DFT results

VNbMgO$_2$F$_8$ [Cm], +3.6% uniaxial strain along [100], other dimensions held / r²SCAN+D3(BJ) / mean nearest-neighbour distance 1.817 Å / minimum first-shell coordination distance d$_{min}$ of F 1.827 Å / distance from fluorine to the furthest atom in its first coordination sphere 2.027 Å
Zn$_4$BeMgS$_6$ [P3m1], on the lattice of MgBeZn4Se6 / DFT-r2SCAN / mean nearest-neighbour distance 2.399 Å / average distance from the S site to its 4 nearest neighbors 2.442 Å
PdPt2As2 [R-3m], on the lattice of PdPt2Sb2 / DFT-r2SCAN / mean nearest-neighbour distance 2.578 Å / average distance from the As site to its 6 nearest neighbors 2.715 Å
AgAlS$_2$ (silver aluminum disulfide) [P3m1], +2.25% shear strain between [0001] and [11-20] / DFT-HSE06 / mean nearest-neighbour distance 2.408 Å / minimum first-shell coordination distance d$_{min}$ of Al 2.371 Å / distance from aluminum to the furthest atom in its first coordination sphere 2.463 Å
Sn$_2$SrTe$_3$ [P$\bar{3}$m1], on the lattice of CaSn2Te3 / DFT-r2SCAN / mean nearest-neighbour distance 3.183 Å / average distance from the Sr site to its 6 nearest neighbors 3.275 Å
LuVO4 [I41/a], on the lattice of ScVO4 / DFT-r2SCAN / mean nearest-neighbour distance 1.794 Å / average distance from the Lu site to its 8 nearest neighbors 2.244 Å
AuCaSrSb [F$\bar{4}$3m], on the lattice of SrCaAuBi / DFT-HSE06 / mean nearest-neighbour distance 3.380 Å / average distance from the Sb site to its 8 nearest neighbors 3.380 Å
Ta$_2$TiC$_2$ [Immm], on the lattice of HfTa2C2 / DFT-r2SCAN / mean nearest-neighbour distance 2.197 Å / average distance from the Ti site to its 4 nearest neighbors 2.268 Å
Be$_2$Br$_3$I [Cm], on the lattice of Be2Cl3I / HSE06+D3 / mean nearest-neighbour distance 2.204 Å / average distance from the Br site to its 2 nearest neighbors 2.167 Å
CaMgPO4F [C2/c], +2.25% shear strain between [100] and [010] / DFT-r2SCAN / mean nearest-neighbour distance 1.713 Å / minimum first-shell coordination distance d$_{min}$ of Mg 1.879 Å / distance from magnesium to the furthest atom in its first coordination sphere 2.129 Å
GeSb$_4$Se$_7$ [P$\bar{3}$m1], +3% shear strain between [1-100] and [0001] / r²SCAN+rVV10 / mean nearest-neighbour distance 2.797 Å / minimum first-shell coordination distance d$_{min}$ of Sb 2.774 Å / distance from antimony to the furthest atom in its first coordination sphere 3.000 Å
Rh2Al2Sn [P-3m1], on the lattice of Rh2In2Sn / DFT-r2SCAN / mean nearest-neighbour distance 2.634 Å / average distance from the Al site to its 11 nearest neighbors 2.975 Å